Computed values

compound & space group & case & functional & remark & result \\
\hline
the reaction cyclo[CCCH2CHCHCCHCH]* + O* → cyclo[CCCHCHCCHCHCH]* + OH* on Rh(111) & - & - & optB88-vdW//rev-vdW-DF2 & the same calculation in rev-vdW-DF2 missed its lab check & activation barrier from the separately adsorbed reactants 1.21 eV \\
Mo(NMe2)4 adsorbed on bare Ru(0001) & - & molecularly adsorbed at 0.99 per nm² & r2SCAN+rVV10 & - & shortest bond from adsorbate Mo to surface Ru 2.57 Å; shortest bond from adsorbate N to surface Ru 2.13 Å; shortest bond from adsorbate H to surface Ru 2.03 Å; largest change in Mo-N bond length on adsorption 0.192 Å; largest change in C-H bond length on adsorption 0.037 Å; largest change in C-N bond length on adsorption 0.016 Å \\
Si–O bond cleavage in SiF3-OAs(OH)2 (a cluster model of As-doped oxide) by aqueous H3PO4 & - & associative pathway, 3 additional explicit waters, etchant concentration 1 mol/L & PBE0-D3(BJ)/SMD//B3LYP-D4 & this method missed its lab check & Gibbs energy barrier at 25 °C (largest rise from the reactants or any minimum reached first) 44.6 kJ/mol; log10 of the Eyring rate per bond in s⁻¹ (25 °C, 1 mol/L of etchant) 5.0 \\
[Ga(C2H4NO2)(H2O)4]²⁺ in aqueous solution & - & octahedral, singlet, ligand bound by 1 amine N and 1 carboxyl O; ligand, in any protonation state: glycinate & ωB97M-V/SMD//B3LYP-D4 with no outer waters & - & Wiberg bond order from Ga to the ligand's carboxyl O 0.48; Wiberg bond order from Ga to the ligand's amine N 0.45; lowest Wiberg bond order from Ga to water 0.37; highest Wiberg bond order from Ga to water 0.40 \\
HF adsorption on GaN(0001) with Cl coverage of three quarters relative to the top Ga atoms & - & molecularly adsorbed at 0.95 per nm² & rev-vdW-DF2//r2SCAN+rVV10 & not checked against measurements; distant slab atoms move, so it may depend on the cell's size; the slab has an unscreened polarization field & adsorption energy (negative if bound) -0.28 eV \\
amorphous SiO2 with 4.1 Si-CH3 per nm² & - & Hf atom (bonded to 4 Br, and to 2 O of the surface) of intact adsorbed HfBr4, coverage 0.69 per nm² & r2SCAN ΔSCF on r2SCAN+rVV10 geometries & its lab check passed, but had no case like this; one small patch, and a learned potential made the glass; its calibration, in a metal, may not carry over; less sure for a transition metal in a compound & core-level Hf 4f7/2 binding energy (from the vacuum level of the adsorbate-free surface, calibrated to one measured line) 22.06 eV \\
breakdown of CCC already adsorbed on Al-terminated Al3Ti(110) into C2* and adsorbed C & - & - & rev-vdW-DF2 & the surface itself rearranges; the barrier may be too low, as DFT didn't follow the whole path & C-C distance in the transition state (breaking bond) 2.04 Å; magnitude of the transition state's imaginary frequency (rigid slab) 282 cm-1; net Bader charge on the adsorbate in the transition state -4.53 e; zero-point correction to the forward barrier -0.09 eV \\
the gas-phase reaction ScCl3(SMe2) → ScCl3 + Me2S & - & - & CCSD(T)//PBE0-D3(BJ) & not checked against measurements & bond dissociation enthalpy at 298 K 136.1 kJ/mol \\
reduced-density amorphous InGaZnO4 (ρ = 5.53 g cm⁻³) & - & Ga atom (neighbours O at 1.81, 1.84 and 1.89 Å; H at 1.63 Å; nearest metal Ga at 2.99 Å; 1.63 Å from the defect) at an O vacancy holding one H (charge +1; as H on metal; the missing O was bonded to 1 In, 1 Ga and 1 Zn; nearest metals Ga at 1.7 Å, Zn at 2.0 Å, In at 2.3 Å, Ga at 2.8 Å and Ga at 3.3 Å) & LAK on r2SCAN geometries & such values missed their lab check; a learned potential made the glass; includes a lasting rearrangement of the glass & quadrupole coupling C_Q of ⁷¹Ga 16.0 MHz; field-gradient asymmetry η 0.48 \\
Pca2₁ Hf0.5Zr0.5O2 with 6.25% Lu on cation sites, compensated by vacancies on 1.56% of O sites & - & coherently strained (111) film, -2% biaxial, disorder represented by one Hf15Zr15Lu2O63 quasirandom cell, single ferroelectric domain, 1-axis long, 3-axis parallel to the fluorite-referenced polarization & GGA-PBEsol & not checked against measurements & piezoelectric constant e33 -1.62 C/m²; piezoelectric constant e31 -0.80 C/m²; piezoelectric constant e32 -1.53 C/m²; piezoelectric constant e15 -0.09 C/m²; piezoelectric constant e24 0.77 C/m² \\
a-InGaZnO (In:Ga:Zn = 1:3:2) & - & O atom (bonded to 1 In, 2 Ga and 1 Zn; 2.91 Å from the defect) at interstitial H (charge -1; as H on metal; nearest metals Ga at 1.6 Å, Ga at 2.4 Å, Zn at 2.4 Å, Ga at 2.8 Å and Zn at 2.9 Å) & HSE06 on r2SCAN geometries & such values missed their lab check; a learned potential made the glass; usually not the lowest form at this charge; includes a lasting rearrangement of the glass & quadrupole coupling C_Q of ¹⁷O 3.21 MHz \\
dissociative ionization of gaseous IrI(CO)3 by electron impact to give IrI(CO)2 + CO⁺ + 2 e⁻ & - & - & CCSD(T)//ωB97X-D3(BJ) & not checked against measurements & thermochemical threshold energy at 0 K 15.51 eV \\
the gas-phase protolysis WH2Cp2 + HCl → WH2CpCl + CpH & - & - & ωB97M-V//ωB97X-D3(BJ) & this method missed its lab check on activation energies; the saddle lies below the separated products; a far lower saddle may exist & activation enthalpy at 298 K (from separated reactants, singlet path) 110.7 kJ/mol \\
freestanding ZrO2 membrane with (100) faces and 2 cation layers, derived from the antipolar orthorhombic Pbca polymorph & - & indexing cell: 10.1 × 5.3 × 5.1 Å, adsorbates: none & HSE06 on r2SCAN+rVV10 geometries & not checked against measurements & surface energy (mean of both faces) 1.58 J/m²; energy relative to the bulk monoclinic (P21/c) phase 1378.2 meV per cation; energy of the crystal that it was cut from relative to the bulk monoclinic (P21/c) phase 55.1 meV per cation; magnitude of the difference between its faces' vacuum levels 0.00 eV \\
trigonal tellurium & - & F_Te defect & r2SCAN+rVV10 & - & Bader charge of the F atom (defect charge +1) -0.72 e; Bader charge of the F atom (defect charge 0) -0.72 e; Bader charge of the F atom (defect charge -1) -0.73 e \\
first intermediate in the aqueous cleavage of the Ge-Ge bond of GeHF2-GeH3 (a cluster model of germanium) by HF & - & 3 further explicit waters, etchant at 1 mol/L, associative path; at this point: adduct & ωB97M-V/SMD//B3LYP-D4 & - & Ge-Ge Wiberg bond order (bond to the leaving group) 0.94; intrinsic atomic orbital charge on the central Ge 1.15 e; intrinsic atomic orbital charge on the leaving Ge 0.26 e \\
the aqueous equilibrium [Pt(H2O)4]²⁺ + NH2OH ⇌ [Pt(NH2OH)(H2O)3]²⁺ + H2O & - & ligand, in any protonation state: hydroxylamine & PBE0-D3(BJ)/SMD//B3LYP-D4 with no outer waters & the same calculation in ωB97M-V/SMD missed its lab check; the method's mean absolute error on like measurements is 8.8 log units & log10 of the binding constant at 25 °C 15.1 \\
N diffusion toward the bulk at the W(110) surface & - & initial state: most stable subsurface site down to 2.15 Å, final state: most stable site 2.15–4.3 Å deep, moving atom: the most weakly adsorbed of 3 N per cell (5.3 nm⁻²), others remain adsorbed & RPBE on rescaled rev-vdW-DF2 geometries & not checked against measurements & overall barrier (without zero-point energy) 2.03 eV \\
layered hexagonal (held flat) Al0.67Sc0.33N with Be on 4.17% of the cation sites and O on 4.17% of the anion sites & - & stress-free, one quasi-random Al30Sc16Be2N46O2 cell & r2SCAN+rVV10 & - & mean Bader charge of Al 2.51 e; mean Bader charge of Sc 1.88 e; mean Bader charge of Be 1.74 e; mean Bader charge of N -2.30 e; mean Bader charge of O -1.67 e \\
H-terminated Si(110) (apart from the reaction site) & - & band of the twist of SiH2 bonded to Cl and Ge (one mode per cell) at the reacting site after the step SiH2Cl2(g) → SiH2Cl* + Cl* (at two bonded surface atoms (bare Ge and bare Ge)), 1.3 nm² per periodic cell & r2SCAN+rVV10 & the product may have lower forms & harmonic wavenumber 694 cm-1; harmonic wavenumber with D in place of H 498 cm-1 \\
alpha-alumina & #167 & P_O defect, total magnetic moment 0 μB for q = +7 and 1 μB for q = +6 & HISS & it has rearranged away from the named sites; one charge is never the lowest (negative U); the same atoms are lower as another defect; an unsure charge correction & mass-weighted displacement ΔQ between the charge states (+7/+6) 2.35 amu^½ Å; largest displacement of an atom between the charge states (+7/+6) 0.27 Å \\
amorphous WO3 slab with a surface OH density of 4.1 per nm², modeling the native oxide on tungsten & - & reaction MoCl5 → MoCl4* + Cl* at a full inhibitor layer of butylphosphonic acid (bound by BuPO3H2 + OH* → PC4H10O3* + H2O; 1.4 per nm²), less one molecule per cell,, in-plane cell area 1.46 nm² & rev-vdW-DF2//r2SCAN+rVV10 & not checked against measurements; one patch of a glass that a learned potential made & reaction energy (from the separated reactants to the adsorbed products) -0.81 eV \\
4H-silicon carbide & #186 & H_i-O_C pair, 4H polytype, charge +1, C1 symmetry, local vibrational mode: the 2nd highest of 4, a bend or wag of H across its bonds to Si and Si & HSE06 at r2SCAN's lattice & the structure may be metastable in r2SCAN & harmonic wavenumber 1044 cm-1 \\
gaseous CH3OCH2C(O)CH3 & - & - & ωB97M-V//ωB97X-D3(BJ) & not checked against measurements & adiabatic ionization energy 8.95 eV \\
zinc-blende InAs & F-43m & Be on In's site, charge -1, no free-carrier scattering & PBEsol (partly with r2SCAN force constants) + T-matrix and Boltzmann transport & the same calculation in r2SCAN missed its lab check on dopants that give free carriers; the defect's scattering is probably a little low; the host's gap nearly or wholly closes in this functional & threshold defect concentration (lowering the lattice thermal conductivity at 300 K by 10%) 2e+19 cm⁻³; threshold defect concentration (lowering the lattice thermal conductivity at 300 K by 50%) 3.1e+20 cm⁻³ \\
cerium-doped HfO2 in the polar Pca2_1 phase, Ce on 6.25% of cation sites & - & (111) film, equibiaxial strain -2%, one SQS realization (Hf30Ce2O64), lowest unconstrained path found for polarization switching in 32 f.u. & r2SCAN+rVV10 & - & volume per cation site (at the transition state) 33.04 Å³; calculated band gap (at the transition state) 2.52 eV \\
reaction SiH2Cl2* → SiHCl2* + H* on Ni/Si-terminated NiSi(111) precovered with 1.9 acac per nm² & - & 1.54 nm² cell, acac: acetylacetonate & optB88-vdW//rev-vdW-DF2 & the same calculation in rev-vdW-DF2 missed its lab check on clean surfaces' barriers & activation barrier from the adsorbed reactant 0.02 eV; reverse activation barrier from the separately adsorbed products 1.16 eV; energy of the transition state relative to the gas-phase reactant -0.46 eV \\
HfO2 on InGaZnO4 (both amorphous) & - & Zn atom (bonded to 4 O at 1.87 to 2.11 Å; 4.0 Å from the defect's centre; 1.3 Å into the amorphous HfO2 from the interface) at an O vacancy with added F (charge +1; 0.8 Å into the amorphous InGaZnO4 from the interface) in a stack & HSE & one small model of the interface; includes a wider rearrangement of the stack; atoms move off their sites & intrinsic-atomic-orbital (IAO) charge of Zn (ground state) 1.52 e \\
NbBr5 (niobium pentabromide) & #62 & - & rev-vdW-DF2 & - & shortest Br-Nb distance 2.435 Å \\
SiH2(NHtBu)2 adsorbed on hydroxylated monoclinic HfO2(-111), with 2.3 terminal OH, 2.3 bridging OH and 2.3 H2O per nm² & - & molecularly adsorbed at 0.76 per nm² & ωB97M-V//r2SCAN+rVV10 & not checked against measurements & adsorption energy (negative if bound) -1.23 eV \\
gas-phase negative ion formation via e⁻ + GeF4(NH3) → GeF3(NH3) + F⁻ & - & - & PBE0-D3(BJ)//ωB97X-D3(BJ) & not checked against measurements & thermochemical threshold energy at 0 K 1.94 eV \\
amorphous Ga-Zn oxide (Ga:Zn = 2:1) & - & O atom (bonded to 2 Ga and 1 Zn at 1.82 to 1.95 Å), defect-free, quenched sample 1 & LAK on r2SCAN geometries & such values missed their lab check; a learned potential made the glass & quadrupole coupling C_Q of ¹⁷O 4.04 MHz \\